Computed values

At the r²SCAN level, the neutral Li_i defect in Li2MnTeO6 (space group C2) (30-atom simulation cell) shows a total spin moment per cell of 8 Bohr magnetons and a highest spin magnetic moment among all atomic sites of 2.465 Bohr magnetons.
According to GGA-PBEsol, the Cl_C defect in CuBC4N4 (space group P-43m) (1 out of 16) has a total spin moment per cell of 1 Bohr magnetons and a highest spin magnetic moment among all atomic sites of 0.495 Bohr magnetons.
At the HSE12s level, the neutral Va_Ir defect (site 1 of 3) in FeIr7 intermetallic (space group Fm-3m) (32-atom simulation cell) (remark: doubtful) shows a total spin moment per cell of 0.657 Bohr magnetons.
At the r²SCAN level, the As_Te defect in Cd8S5SeTe2 (space group Pmm2) (1 out of 4) (remark: doubtful) shows a total spin moment per cell of 0.333 Bohr magnetons and a highest spin magnetic moment among all atomic sites of 0.119 Bohr magnetons.
At the GGA-PBEsol level, the S_Cl defect (site 2 of 2) in Ag4Cl3Br (space group I-42m) (1 out of 12) (remark: doubtful) shows a total spin moment per cell of 0.331 Bohr magnetons and a highest spin magnetic moment among all atomic sites of 0.081 Bohr magnetons.
At the HSE12 level, the Br_S defect (site 3 of 3) in a sheet of In2S3 (indium sulfide) (1 out of 12) (remark: doubtful) shows a total spin moment per cell of 0.000 Bohr magnetons and a highest spin magnetic moment among all atomic sites of 0.000 Bohr magnetons.
According to PBEsol+D3, the O_F defect (next to 8 F, 1 La, 1 Na and 2 Sr) in NaSrLaF6 (sodium strontium lanthanum fluoride) (space group P3) (x_O = 16.7%) has a total spin moment per cell of 1 Bohr magnetons and a highest spin magnetic moment among all atomic sites of 0.927 Bohr magnetons.
According to GGA-PBEsol, the Ti_Ga defect in wurtzite GaAs (1 out of 24) (remark: doubtful: the moment doesn't fit the electron count, so bands are partly filled on this k-mesh) has a total spin moment per cell of 0.872 Bohr magnetons and a highest spin magnetic moment among all atomic sites of 0.609 Bohr magnetons.
According to r²SCAN, the neutral Va_S defect in Ba3OS2 (space group P-3m1) (24-atom simulation cell) (remark: doubtful: the moment doesn't fit the electron count, so bands are partly filled on this k-mesh) has a total spin moment per cell of 1.103 Bohr magnetons and a highest spin magnetic moment among all atomic sites of 0.019 Bohr magnetons.
According to MGGAC, the Sb_W defect in WMo3Se8 (tungsten molybdenum selenide) (space group P-6m2) (1 out of 4) has a total spin moment per cell of 1.005 Bohr magnetons and a highest spin magnetic moment among all atomic sites of 0.243 Bohr magnetons.
At the r²SCAN level, the neutral Cl_i defect in Cs2ThCl6 (cesium thorium chloride) (space group P-3m1) (27-atom simulation cell) shows a total spin moment per cell of 1 Bohr magnetons and a highest spin magnetic moment among all atomic sites of 0.352 Bohr magnetons.
At the r²SCAN level, In substituting for Nb in fergusonite LuNbO4 (space group C2/c) (1 in 4) shows a total spin moment per cell of 2 Bohr magnetons and a highest spin magnetic moment among all atomic sites of 0.473 Bohr magnetons.